Relaxed structures from a DFT study of the reaction Rh(EtCp)(chd)* + O* → Rh(cyclo[CH2CHCHCHCHCH])(EtCp)* + OH* on Rh(211) precovered with 7.9 O per nm²

They can include metastable forms and reference structures, such as a clean host or a free molecule. Learned potentials proposed many of the starting structures, and made any amorphous part.

A slab (O14Rh120), relaxed in rev-vdW-DF2 with the first 60 atoms held:
134
Lattice="13.4753 0 0 -2.6951 13.2031 0 0 0 27.5" pbc="T T F"
Rh 6.738 0 6
Rh -0.27 1.32 6
Rh 6.199 2.641 6
Rh -0.808 3.961 6
Rh 5.66 5.281 6
Rh -1.347 6.601 6
Rh 5.121 7.922 6
Rh -1.887 9.242 6
Rh 4.582 10.562 6
Rh -2.426 11.883 6
Rh 2.156 0.44 6.778
Rh 8.624 1.76 6.778
Rh 1.617 3.081 6.778
Rh 8.085 4.401 6.778
Rh 1.078 5.721 6.778
Rh 7.546 7.042 6.778
Rh 0.539 8.362 6.778
Rh 7.007 9.682 6.778
Rh 0 11.002 6.778
Rh 6.468 12.323 6.778
Rh 11.05 0.88 7.556
Rh 4.043 2.2 7.556
Rh 10.511 3.521 7.556
Rh 3.504 4.841 7.556
Rh 9.972 6.161 7.556
Rh 2.965 7.482 7.556
Rh 9.433 8.802 7.556
Rh 2.426 10.122 7.556
Rh 8.894 11.443 7.556
Rh 1.887 12.763 7.556
Rh 0 0 8.334
Rh 6.468 1.32 8.334
Rh -0.539 2.641 8.334
Rh 5.929 3.961 8.334
Rh -1.078 5.281 8.334
Rh 5.39 6.601 8.334
Rh -1.617 7.922 8.334
Rh 4.851 9.242 8.334
Rh -2.156 10.562 8.334
Rh 4.312 11.883 8.334
Rh 8.894 0.44 9.112
Rh 1.887 1.76 9.112
Rh 8.355 3.081 9.112
Rh 1.347 4.401 9.112
Rh 7.816 5.721 9.112
Rh 0.808 7.042 9.112
Rh 7.277 8.362 9.112
Rh 0.27 9.682 9.112
Rh 6.738 11.002 9.112
Rh -0.269 12.323 9.112
Rh 4.312 0.88 9.89
Rh 10.78 2.2 9.89
Rh 3.773 3.521 9.89
Rh 10.241 4.841 9.89
Rh 3.234 6.161 9.89
Rh 9.702 7.482 9.89
Rh 2.695 8.802 9.89
Rh 9.163 10.122 9.89
Rh 2.156 11.443 9.89
Rh 8.624 12.763 9.89
Rh 13.192 1.313 10.593
Rh 6.181 2.635 10.65
Rh 12.657 3.962 10.634
Rh 5.096 7.915 10.623
Rh 6.731 0.003 10.667
Rh 5.645 5.282 10.652
Rh 12.11 6.596 10.697
Rh 11.577 9.254 10.667
Rh 4.58 10.562 10.661
Rh 11.039 11.881 10.67
Rh 2.139 0.423 11.393
Rh 8.634 1.757 11.389
Rh 1.621 3.066 11.389
Rh 8.069 4.369 11.442
Rh 1.04 5.714 11.396
Rh 7.521 7.025 11.414
Rh 0.511 8.372 11.394
Rh 6.977 9.677 11.405
Rh -0.024 11.017 11.427
Rh 6.45 12.328 11.39
Rh 11.005 0.875 12.222
Rh 4.028 2.183 12.203
Rh 10.5 3.501 12.193
Rh 3.505 4.84 12.156
Rh 9.977 6.177 12.166
Rh 2.924 7.488 12.177
Rh 9.385 8.783 12.178
Rh 2.399 10.131 12.198
Rh 8.885 11.436 12.181
Rh 1.903 12.754 12.197
Rh -0.489 2.665 12.849
Rh -0.004 0.042 12.947
Rh 6.418 1.327 13.013
Rh 5.913 3.99 12.997
Rh 5.351 6.559 13.045
Rh 4.794 9.212 12.999
Rh 4.254 11.839 13.047
Rh -1.064 5.241 13.081
Rh 11.809 7.861 13.123
Rh -2.162 10.642 13.145
Rh 1.395 4.403 13.692
Rh 7.729 5.658 13.741
Rh 0.828 7.022 13.699
Rh 0.306 9.691 13.734
Rh 6.719 11.016 13.713
Rh 1.884 1.824 13.838
Rh 8.356 3.078 13.811
Rh 7.18 8.37 13.794
Rh -0.24 12.336 13.789
Rh 8.863 0.428 13.946
Rh 3.783 3.599 14.428
Rh 3.144 6.123 14.431
O -0.202 1.491 14.481
O 5.324 7.946 14.481
Rh 2.601 8.689 14.516
O -1.454 9.289 14.491
Rh 4.281 1.001 14.562
Rh 10.257 5.015 14.617
Rh 9.561 7.484 14.558
Rh 9.048 10.063 14.596
Rh 8.778 12.613 14.599
O 7.402 1.603 14.683
Rh 2.186 11.433 14.667
O 5.343 11.95 14.7
Rh 11.322 2.313 14.826
O 12.054 4.25 14.835
O 10.316 11.454 14.933
O 2.436 0.492 15.209
O 9.659 3.252 15.346
O 10.323 0.7 15.355
O 8.71 5.888 15.42
O 8.214 8.617 15.513
O 2.5 13.004 15.667
O 2.682 9.993 15.815
